crystal	symmetry	functional	result
Ag3As2	P2/m, #10	r²SCAN+rVV10	density ρ 8.26 g/cc; decomposition energy (negative if stable) 18 meV atom⁻¹; crystal binding energy relative to isolated atoms 3.11 eV per atom; total DOS at the Fermi energy 0.19 per eV per atom
Ga3LaO3	P1, #1	DFT-r2SCAN	density ρ 6.53 g/cc; decomposition energy (negative if stable) 68 meV atom⁻¹; crystal binding energy relative to isolated atoms 5.05 eV per atom; total DOS at the Fermi energy 0.10 per eV per atom
NiZnCuO3	Cmcm, #63	r²SCAN+U	density ρ 6.89 g/cc; decomposition energy (negative if stable) 117 meV atom⁻¹
ZnSeF6	R-3	r²SCAN+rVV10	density ρ 3.88 g/cc; decomposition energy (negative if stable) 13 meV atom⁻¹; crystal binding energy relative to isolated atoms 3.33 eV per atom
Ni8La15O32	Cm, #8	DFT-r2SCAN	density ρ 6.89 g/cc; decomposition energy (negative if stable) 20 meV atom⁻¹; crystal binding energy relative to isolated atoms 6.29 eV per atom; total DOS at the Fermi energy 0.05 per eV per atom
Co2B6O12F3N	R3, #146	r²SCAN+U+rVV10	density ρ 3.09 g/cc; decomposition energy (negative if stable) 29 meV atom⁻¹
MgSiO5Te	Pbcn, #60	r²SCAN+rVV10	density ρ 3.70 g/cc; decomposition energy (negative if stable) 64 meV atom⁻¹; crystal binding energy relative to isolated atoms 5.24 eV per atom
CuPd4Ni4	I4/mmm, #139	DFT-r2SCAN	density ρ 10.52 g/cc; decomposition energy (negative if stable) 29 meV atom⁻¹; crystal binding energy relative to isolated atoms 4.33 eV per atom; total DOS at the Fermi energy 0.62 per eV per atom